Calculated properties

## Mg4Rh3Au (R-3m), (11-20) surface
r²SCAN results
vacuum work function: 4.20 eV

## Fe3Pd4Cu (P4/mmm), (112) surface
r²SCAN results
vacuum work function: 4.69 eV

## B₂GdNi₂ (No. 139), (112)-oriented surface
r²SCAN results
vacuum work function: 3.83 eV

## Al₁₂Fe₇ (No. 2), (1-11)-oriented surface
GGA-PBEsol results
vacuum work function: 4.33 eV

## Pd3Cu5 (Cmmm), (221) surface
r²SCAN results
vacuum work function: 4.89 eV

## C15 CaPt₂ (No. 227), (331)-oriented surface
r²SCAN results
vacuum work function: 3.42 eV

## CoSn (No. 198), (110)-oriented surface
r²SCAN results
vacuum work function: 4.50 eV

## NbSnZr (No. 139), (001)-oriented surface
r²SCAN results
vacuum work function: 3.59 eV

## BiCo₂O₆ (No. 162), (11-22)-oriented surface
r²SCAN results
vacuum work function: 6.17 eV

## hexagonal MnPtGa (P63/mmc), (10-12) surface
r²SCAN results
vacuum work function: 4.52 eV

## SiSnTe₃ (No. 162), (0001)-oriented surface
r²SCAN results
vacuum work function: 4.94 eV

## CoNiTi₂ (No. 225), (111)-oriented surface
r²SCAN results
vacuum work function: 3.54 eV

## H₅Mg₂Ni₂ (No. 123), (110)-oriented surface, NM calculation
r²SCAN results
vacuum work function: 4.00 eV

## trigonal CTi₂ (No. 166), (10-17)-oriented surface
r²SCAN results
vacuum work function: 3.60 eV

## Cs₄F₁₂Hg₃K (No. 229), (100)-oriented surface
r²SCAN results
vacuum work function: 5.29 eV

## MgCu2-type Al₂Sr, (331)-oriented surface
r²SCAN results
vacuum work function: 2.86 eV

## NaCl-type NPa, (100)-oriented surface
r²SCAN results
vacuum work function: 2.41 eV

## tetrataenite (FeNi), (101)-oriented surface
r²SCAN results
vacuum work function: 4.90 eV

## NaO₆Pt₃ (No. 65), (021)-oriented surface
r²SCAN results
vacuum work function: 5.87 eV

## AsCa₂ (No. 139), (100)-oriented surface
r²SCAN results
vacuum work function: 2.73 eV

## Al₂SiTi (No. 139), (112)-oriented surface
r²SCAN results
vacuum work function: 4.26 eV

## Si₂TaTi₂ (No. 127), (211)-oriented surface
r²SCAN results
vacuum work function: 4.18 eV

## PtSbTi₆ (No. 200), (201)-oriented surface
r²SCAN results
vacuum work function: 3.93 eV

## L10 CoPt (No. 123), (201)-oriented surface
r²SCAN results
vacuum work function: 4.79 eV

## InMg₃ (No. 194), (0001)-oriented surface
DFT-LDA results
vacuum work function: 3.77 eV

## Au₅Cu₂ (No. 15), (101)-oriented surface
r²SCAN results
vacuum work function: 4.83 eV

## BaPd₂Sb₂ (No. 129), (111)-oriented surface
r²SCAN results
vacuum work function: 3.75 eV

## B₂CoTa₂ (No. 71), (121)-oriented surface
r²SCAN results
vacuum work function: 4.19 eV

## C15 TaV₂, (311)-oriented surface
r²SCAN results
vacuum work function: 4.05 eV

## Mn₄OsV₅ (No. 123), (105)-oriented surface
r²SCAN results
vacuum work function: 4.55 eV

## CuGaHf (No. 194), (10-12)-oriented surface
r²SCAN results
vacuum work function: 4.09 eV

## La₂RhSi₃ (No. 191), (10-11)-oriented surface
r²SCAN results
vacuum work function: 2.99 eV